Simulation summary

| Compound | System | Functional | Remark | Dissociation energy at 0 K [eV] |
|---|---|---|---|---|
| gas-phase InH2 elimination from InH2(NiPr2)⁺ yielding rearranged NiPr2⁺ | - | ωB97M-V//ωB97X-D3(BJ) | not checked against measurements | 0.29 |
| gas-phase dissociation Co(EtCp)(OH)⁺ → Co(OH) + EtCp⁺ | - | ωB97M-V//ωB97X-D3(BJ) | not checked against measurements; a ground state's spin is unsure; spin-contaminated | 3.63 |
| gas-phase dissociation SbH(NEtMe)2⁻ → Sb(NEtMe)2 + H⁻ | - | ωB97M-V//ωB97X-D3(BJ) | not checked against measurements; the ion is at best metastable | 1.94 |
| unimolecular decomposition [Co(SiH3)(CO)]⁺ (rearranged) → [Co(CO)]⁺ + SiH3 in the gas phase | - | ωB97M-V//ωB97X-D3(BJ) | not checked against measurements; spin-contaminated | 1.90 |
| gas-phase dissociation VH(OEt)3⁺ (rearranged) → VH(OEt)2⁺ + OEt | - | ωB97M-V//ωB97X-D3(BJ) | not checked against measurements; a structure keeps a stray imaginary mode | 4.53 |
| gas-phase dissociation Zr(OMe)4(PH3)⁺ (in loosely held pieces) → Zr(OMe)3(PH3)⁺ + OCH3 | - | ωB97M-V//ωB97X-D3(BJ) | not checked against measurements | 1.75 |
| gas-phase dissociation Y(NMe2)2(OH)⁺ → Y(NMe2)2 + OH⁺ | - | ωB97M-V//ωB97X-D3(BJ) | not checked against measurements | 11.50 |
| gas-phase dissociation InMe2(iPr-amd)⁻ (rearranged) → InMe2⁻ + iPr-amd | iPr-amd: N,N'-diisopropylacetamidinato | ωB97M-V//ωB97X-D3(BJ) | not checked against measurements; the ion is at best metastable | 2.38 |
| the gas-phase dissociation Ni(vtms)(CO)3⁺ → Ni(CO)3⁺ + SiMe3(vinyl) | vtms: vinyltrimethylsilane | ωB97M-V//ωB97X-D3(BJ) | not checked against measurements; far from the other functionals; the double hybrid and the other functionals disagree | 1.33 |
| gas-phase dissociation AlMe2(NC4H8)⁻ → AlMe(NC4H8)⁻ + CH3 | ligand: pyrrolidino | ωB97M-V//ωB97X-D3(BJ) | not checked against measurements; the ion is at best metastable | 2.30 |
| gas-phase dissociation Al(OH)(Me-amd)2⁺ → Al(OH)(Me-amd)⁺ + Me-amd | Me-amd: N,N'-dimethylacetamidinato | ωB97M-V//ωB97X-D3(BJ) | not checked against measurements | 2.83 |
| gas-phase dissociation PdMe2(PMe3)⁺ (rearranged) → PdMe2 + PMe3⁺ | - | ωB97M-V//ωB97X-D3(BJ) | not checked against measurements | 3.65 |
| gas-phase dissociation Zr(NHtBu)(OMe)3⁻ → Zr(OMe)3⁻ + NHtBu | - | ωB97M-V//ωB97X-D3(BJ) | not checked against measurements; the ion is at best metastable | 3.26 |
| gas-phase dissociation Cu(OH)(iPr-amd)⁻ (rearranged) → Cu(iPr-amd) + OH⁻ | iPr-amd: N,N'-diisopropylacetamidinato | ωB97M-V//ωB97X-D3(BJ) | not checked against measurements; the double hybrid and the other functionals disagree | 3.75 |
| the gas-phase dissociation LaCl2(NEt2)⁻ → LaCl2 + NEt2⁻ | - | ωB97M-V//ωB97X-D3(BJ) | not checked against measurements | 3.99 |
| the gas-phase dissociation Sc(OAc)3⁻ → Sc(OAc)2⁻ + OAc | - | ωB97M-V//ωB97X-D3(BJ) | not checked against measurements; the ion is at best metastable | 5.48 |
| the gas-phase dissociation TaCl3(OiPr)2⁻ → TaCl2(OiPr)2⁻ + Cl | - | ωB97M-V//ωB97X-D3(BJ) | not checked against measurements | 4.49 |
| the gas-phase dissociation BMe2(hfac)⁺ → BMe2⁺ + hfac | hfac: hexafluoroacetylacetonato | ωB97M-V//ωB97X-D3(BJ) | not checked against measurements | 2.48 |
| gas-phase dissociation MgPhCl⁺ (rearranged) → MgCl + Ph⁺ | - | ωB97M-V//ωB97X-D3(BJ) | not checked against measurements | 2.95 |
| gas-phase dissociation GeCpCl3⁻ → GeCpCl2⁻ + Cl | - | ωB97M-V//ωB97X-D3(BJ) | not checked against measurements | 1.90 |
| the gas-phase dissociation PdF(hfac)⁻ → PdF + hfac⁻ | hfac: hexafluoroacetylacetonato | ωB97M-V//ωB97X-D3(BJ) | not checked against measurements | 1.97 |
| gas-phase dissociation TeMe(OtBu)⁺ → Te(OtBu) + CH3⁺ | - | ωB97M-V//ωB97X-D3(BJ) | not checked against measurements | 4.49 |
| gas-phase dissociation LaCl2(NHtBu)⁻ → LaCl2 + NHtBu⁻ | - | ωB97M-V//ωB97X-D3(BJ) | not checked against measurements | 4.22 |
| gas-phase dissociation Co(acac)(C2H4)⁺ → Co(C2H4) + acac⁺ (rearranged) | acac: acetylacetonato | ωB97M-V//ωB97X-D3(BJ) | not checked against measurements; a ground state's spin is unsure; spin-contaminated | 6.47 |